* hexagonal lanthanum(III) oxide, V_{La}-Si_{La} associate: HSE (remark: the host may rearrange around Si_La–v_La(-4); Si_La–v_La(-4) may not be converged; Si_La–v_La can rearrange into a lower defect) association energy (> 0 is attractive) for Si_{La}⁻¹ + V_{La}⁻³ -> (Si_{La}–V_{La})⁻⁴ 0.27 eV
* AgZn3InS5 (021) (No. 1), terminated by AgZn3InS5 over S and, on the other side, terminated by AgZn3InS4 over S: r²SCAN mean surface excess energy per unit area 0.46 J m-2, occupied surface-state level above the bulk VBM 0.25 eV, tensile surface stress averaged over both faces and all in-plane directions 0.1 N/m
* Eu3Cu2Zn2P4 (10-11) (No. 164), terminated by Eu (out of EuP) over Cu, P (out of EuP) and P: r²SCAN Δz of surface Eu (positive away from the slab center) -0.12 Å
* α-quartz germanium oxide, Al_{Ge}-Al_{Ge} associate: HSE net magnetic moment of the defect with charge -1 1 Bohr magnetons, net magnetic moment of the defect with charge -2 0 Bohr magnetons